Q: What does DD-PBE0 on HSE06 geometries give for the Ca-Sn pair (Ca_Ga–Sn_Ga) in α-GaN (charge +1, spin 1/2, about C1 symmetry, nucleus: Ga with 4 N at 1.93 to 1.95 Å, 4.65 Å from the atom with the most spin) (remark: the sign means little, as η is near 1)?
A: The ⁶⁹Ga nuclear quadrupole coupling eQV_zz/h is 4.83 MHz.